crystal	symmetry	system	method	remark	result
β-Si₃N₄(0001) with surface densities of 6.0 NH₂/nm² and 6.0 NH/nm²	-	etch step (*N)2SiF2 + HF(g) → (*N)SiF3 + *NH (HF breaking the Si-N back bond; once the site has reacted with 1 HF; the site also has a dative bond to *NH2), periodic surface cell, 1.50 nm² in area	r2SCAN+rVV10	-	net Bader charge on the reacting N atom at the saddle point -2.25 e; net Bader charge on the reacting Si atom at the saddle point 3.27 e; net Bader charge on the reacting F atom at the saddle point -0.79 e; net Bader charge on the reacting H atom at the saddle point 0.61 e
indium gallium zinc oxide (ZnInGaO₄)	R3m	Zr at the Zn position (ZrZn), ordered structure, charge state +2, phonon-carrier scattering neglected, defect concentration 1×10²⁰ cm⁻³, directionally averaged	r2SCAN + T-matrix and Boltzmann transport	this method missed its lab check on dopants that give free carriers; the real, disordered material conducts heat much less well	lattice thermal conductivity κ_L at 300 K in the mass-only approximation for defect scattering 24.0 W/m-K
bare (001) face of TiSi₂ in the C54 structure (Strukturbericht notation)	-	reaction HfCp2Cl2 → Hf(C5H5)2Cl* + Cl* (HfCp2Cl2 = dichlorobis(cyclopentadienyl)hafnium), 1.57 nm² of surface per supercell	optB88-vdW//r2SCAN+rVV10	r2SCAN+rVV10 missed its lab check on barriers; the slab has a lower form	ΔE‡ relative to the separated reactants -1.88 eV
Ta	Im-3m	La on Ta's site at the coherent twin boundary on (112), after sliding sideways from the ideal structure	DFT-r2SCAN	not checked against measurements	segregation energy at the site closest to the fault plane (negative = bound) -0.111 eV; ΔE_seg (most favorable site near the fault, negative = segregation favored) -0.119 eV